{"formula": "Ba7Au5", "sg": "C2/m", "xc": "r²SCAN", "cell volume per atom [A^3/atom]": 40.7}
{"formula": "Sb2TeCl", "sg": "R-3m", "xc": "r2SCAN+rVV10", "highest principal lattice thermal conductivity (LTC) at 300 K from an r2SCAN phonon BTE calculation [W/(m·K)]": 2.33, "isotope effect P = κ_pure/κ_nat − 1 on the lattice thermal conductivity at 300 K in vdW-corrected r2SCAN [%]": 0.52}
{"formula": "Tl2Ag2GeTe4", "sg": "P2/c", "case": "(1 1 0) surface plane", "xc": "r2SCAN+rVV10", "remark": "perhaps lowered by a distortion", "surface energy γ [J/m2]": 0.19}
{"formula": "CsP3O8", "sg": "P-1", "xc": "r²SCAN", "cell volume per atom [A^3/atom]": 17.4}
{"formula": "Mg2Cd3Se5", "sg": "Cmc2_1", "xc": "r²SCAN", "net spin moment [Bohr magnetons per atom]": 0.00}
{"formula": "Sn5Te6", "sg": "C2/m", "case": "(1 1 0) surface plane", "xc": "r²SCAN", "workfunction [eV]": 4.73}
{"formula": "ScNbTc", "sg": "P4/nmm", "xc": "r²SCAN", "line resistivity at 8 nm linewidth and 300 K (square cross-section, r2SCAN with any spin-orbit coupling correction) [μΩ cm]": 27.0, "Drude relaxation time at 300 K (r2SCAN, with any spin-orbit correction) [fs]": 19.6, "phonon contribution to the resistivity at 77 K from Ziman's formula with the r2SCAN functional and any spin-orbit coupling (SOC) correction [μΩ cm]": 1.92, "r2SCAN plasma energy including any spin-orbit correction [eV]": 4.01, "phonon-limited TCR at 300 K (r2SCAN, including any SOC correction) [% per K]": 0.375, "ratio of worst-direction to best-direction resistivity in r2SCAN, after any SOC correction": 2.36}
{"formula": "CaTiGeO5", "sg": "C2/c", "case": "(1 0 0) surface plane", "xc": "r²SCAN", "E_vac − E_VBM [eV]": 6.91}